Calculated properties

## Sc2AlGaO6 in R3, +2.4% biaxial strain in the (0001) plane, other dimensions held
HSE06 results
calculated band gap E$_g$: 5.9 eV

## Fe7Rh4Ni3 in Pm
PBEsol results
calculated band gap E$_g$: 0.0 eV